We ran GGA-PBE on Pb$_2$Si$_2$Ge$_3$C (Fmm2, orthorhombic) (remark: doubtful: it includes the strain energy of another functional's geometry) and found that its ΔE$_{mix}$ vs. P$\bar{4}$m2 PbSiGe$_2$ and P$\bar{4}$m2 PbSiC$_2$ is 82.05 meV per atom.